First-principles data

Zn on Hf's site near the interface of amorphous HfO2 on amorphous InGa3Zn2O8 (1.0 Å into the amorphous HfO2 from interface 1, at a site bonded to 5 O) was studied in HSE06 (remark: one site in one model; a metastable level; involves a charge at which the stack's own anions bond to each other; this method missed its lab check), where its E(0/-1) − EV, with EV of amorphous InGa3Zn2O8 equals 2.58 eV, its depth of the (0/-1) defect level below the conduction band edge of amorphous InGa3Zn2O8 equals 0.28 eV, its E(0/-1) − EV, with EV of amorphous HfO2 equals 2.03 eV and its depth of the (0/-1) defect level below the conduction band edge of amorphous HfO2 equals 3.53 eV.
V_O with 2 N substituting for 2 adjacent O, near the amorphous Al2O3/amorphous InGa3Zn2O8 interface (0.3 Å from interface 1 on the amorphous InGa3Zn2O8 side) was studied in HISS (remark: one site in one model; involves a charge at which two N have bonded as N2 or its anion; the defect moves or rebonds away from this site; includes a wider rearrangement of the stack; an unsure charge correction; the same calculation in HSE06 missed its lab check), where its E(+6/+3) − EV, with EV of amorphous InGa3Zn2O8 equals 2.47 eV.